| compound | symmetry | method | result |
|---|---|---|---|
| Au2Pt | C2/m | r²SCAN | DOS at the Fermi level (SOC included) 0.48 per eV per atom |
| CrTlBr2F | P4/mmm | r²SCAN+U+rVV10 | DOS at the Fermi level (SOC included) 0.09 per eV per atom |
| CrFePt14 | P4/mmm | r²SCAN | DOS at the Fermi level (SOC included) 1.16 per eV per atom; spin-orbit-corrected cohesive energy E_coh 5.17 eV/atom |
| SnZnTi4N2 | P-6m2 | r²SCAN | DOS at the Fermi level (SOC included) 0.54 per eV per atom |
| Zr5Co2Pt | I4/mcm | r²SCAN | DOS at the Fermi level (SOC included) 1.05 per eV per atom; spin-orbit-corrected cohesive energy E_coh 5.70 eV/atom |
| MoW2 | I4/mmm | r²SCAN | DOS at the Fermi level (SOC included) 0.42 per eV per atom |
| ordered Hf2FeAs0.5P0.5 | Pm | r²SCAN | DOS at the Fermi level (SOC included) 0.41 per eV per atom |
| Ni4IrGa5 | P4/mmm | r²SCAN | DOS at the Fermi level (SOC included) 0.38 per eV per atom |
| RhAcSbO | P4/nmm | r²SCAN | DOS at the Fermi level (SOC included) 0.34 per eV per atom |
| Sc3CSb | Cmmm | r²SCAN | DOS at the Fermi level (SOC included) 0.50 per eV per atom |
| Ta6MgC3S6 | C2/m | r²SCAN | DOS at the Fermi level (SOC included) 0.22 per eV per atom; spin-orbit-corrected cohesive energy E_coh 6.57 eV/atom |
| Tb5Tl3 | I4/mcm | r²SCAN | DOS at the Fermi level (SOC included) 0.62 per eV per atom |